Calculated properties

Crystal  Symmetry  System  Functional  Remark  CBM depth below vacuum [eV]
DyMoO4Cl  C2/m  (110) surface, ending in Cl over O, from the bulk band edges  HSE06  4f levels left out  5.44
calcite CaCO3  -  (10-11) facet, terminated by half a layer of CaO2 over CO, from the bulk band edges  HSE06  -  0.13
SnTe2S6  C2/m, no. 12  (100) facet, terminated by Te over 2 S, from the bulk band edges  HSE06  -  4.42
Mg3BN3  P4/mmm, no. 123  (211) facet, terminated by half a layer of Mg over Mg and N, from the bulk band edges  HSE06  -  2.43
Mg3In2Se6  R3  (11-20) surface, ending in MgSe over Mg2Se2, from the bulk band edges  r²SCAN+rVV10  -  4.37
Al2WO6  P42/mnm, no. 136  (101) facet, terminated by O over Al, O, O and W, from the bulk band edges  HSE06  -  4.67
BaGa2O4  Cmc21, no. 36  (010) facet, terminated by O over 2 Ga, from the bulk band edges  r²SCAN  -  3.39
inverse spinel CuGa2O4  Imma, no. 74  (001) facet, terminated by half a layer of Ga over 2 O, from the bulk band edges  HSE06  -  5.62